[GGA-PBEsol] Mo(110) with no preadsorbed species, band of the symmetric C-H stretch of CH3 bonded to Ga (one mode per cell) at the reacting site after the step GaMe3 → GaMe2* + Me*, 1.1 nm² cell (remark: such values missed their lab check in r2SCAN+rVV10; the product may have lower forms): harmonic frequency = 2954 cm-1